## Ga5 Sr3 [#63]
DFT-r2SCAN results
resistivity times mean free path along worst axis: 72.2 ×10⁻¹⁶ Ω m²

## Ag1 Cu1 Se1 [#62]
DFT-r2SCAN results
mean electron mass: 0.55 electron masses

## Ba1 Mn1 O6 Po1 [#149]
DFT-r2SCAN results
electrons per atom (filled shells, Ba 5p): 5.9
band centre from the valence band top (filled shells, Ba 5p): -10.01 eV
electrons per atom (filled shells, Mn 3d): 4.8
band centre from the valence band top (filled shells, Mn 3d): -2.74 eV
electrons per atom (filled shells, Po 6p): 1.3
band centre from the valence band top (filled shells, Po 6p): -4.60 eV

## Ga3 Ge2 O14 Sb1 Sr3 [#150], Sb-121 Mossbauer data
DFT-r2SCAN results
isomer shift against InSb (Sb): 8.26 mm/s
quadrupole coupling (Sb): 1.92 mm/s
field gradient Vzz (Sb): -4.39 ×10²¹ V/m²
field gradient's asymmetry (Sb): 0.00